According to r2SCAN, C₃FeN₃Sr₃ [No. 147] has a principal component of the electric field gradient at the carbon site of -5.14 ×10²¹ V/m², an EFG asymmetry (C) of 0.11, a principal component of the electric field gradient at the nitrogen site of -3.08 ×10²¹ V/m², an EFG asymmetry (N) of 0.82, an unsigned quadrupole coupling constant (QCC) of N of 1.52 MHz and a highest nuclear quadrupole resonance frequency of nitrogen of 1.45 MHz.
According to r2SCAN, AuCa₂Sr [No. 62] has a principal component of the electric field gradient at the strontium site of -4.44 ×10²¹ V/m², an EFG asymmetry (Sr) of 0.85, an unsigned quadrupole coupling constant (QCC) of Sr of 32.8 MHz, a highest nuclear quadrupole resonance frequency of strontium of 5.12 MHz, a principal component of the electric field gradient at the calcium site of 1.98 ×10²¹ V/m² and an EFG asymmetry (Ca) of 0.47.
At the r2SCAN level, PtSi₂Ti₂ [No. 12] shows a principal component of the electric field gradient at the platinum site of -14.4 ×10²¹ V/m² and an EFG asymmetry (Pt) of 0.65.
According to r2SCAN+rVV10, Ba₃Bi₄Pt₂ [No. 12] has a principal component of the electric field gradient at the platinum site of -18.9 ×10²¹ V/m² and an EFG asymmetry (Pt) of 0.86.